{"formula": "α-cristobalite SiO2 cut along the (101) plane and hydroxylated to 4.9 Q³ Si–OH groups per nm²", "case": "etch step (*O)2TiF2 + HCl(g) → (*O)TiClF2 + *OH (HCl breaking the Ti-O back bond; once the site has reacted with 1 HF; Ti in place of the reacting Si atom; the site also has a dative bond to *OH), 1.63 nm² surface cell", "xc": "rev-vdW-DF2//r2SCAN+rVV10", "remark": "r2SCAN+rVV10 missed its lab check on barriers", "backward activation energy Ea,b [eV]": 0.31}